Calculated properties

[GGA-PBEsol] monoclinic In3Cu5O4 [Cm]: cell parameter a = 5.880 Å, unit-cell parameter b = 6.146 Å, unit-cell parameter c = 10.23 Å, D_calc = 6.522 g/cc, average distance from each atom to its closest neighbor = 1.911 Å, β (conventional cell) = 90.71 deg